{"formula": "Si3N4", "case": "Si primary knock-on atom (PKA), β-Si3N4 structure, bonded to 4 N, 182-atom cell at 0 K, kicked along [-0.23 -0.31 0.54 1], 41° from pointing at a bonded neighbour, on a line that passes 0.8 Å from the N atom 3.8 Å ahead, one trajectory after a recoil of 56.3 eV", "xc": "r²SCAN molecular dynamics", "time at which the potential energy reaches its maximum [fs]": 60.9, "recoil atom displacement at peak potential energy [Å]": 3.70, "shortest N-N interatomic distance in the supercell during the trajectory [Å]": 2.09, "minimum N–Si distance reached in the cell [Å]": 1.31, "shortest Si-Si interatomic distance in the supercell during the trajectory [Å]": 1.57}